First-principles data

- beta-Ga<sub>2</sub>O<sub>3</sub> in C2/m, Zn<sub>Ga</sub>-Zn<sub>Ga</sub> associate, charge -1, spin 1/2, on the Ga site with 4 O at a mean 1.84 Å and the Ga site with 4 O at a mean 1.84 Å, about Cs symmetry, nucleus: Ga with 4 O at 1.83 to 1.86 Å, 3.28 Å from the atom with the most spin, mean of 2 alike: HSE06 C<sub>Q</sub>(⁶⁹Ga) 14.8 MHz, asymmetry parameter of the electric-field-gradient (EFG) tensor 0.73, Voronoi spin population of the atom -0.002 electrons, l = 0 projected spin population in the atom's PAW sphere -0.001 electrons, local p-channel spin population (PAW-sphere projection) -0.001 electrons
- GaN, Mn<sub>Ga</sub>-Cd<sub>Ga</sub> associate, charge 0, spin 3/2, about Cs symmetry, nucleus: Ga with 4 N at 1.93 to 2.00 Å, 3.17 Å from the atom with the most spin: r2SCAN on HSE06 geometries C<sub>Q</sub>(⁶⁹Ga) 16.4 MHz, Voronoi spin population of the atom 0.006 electrons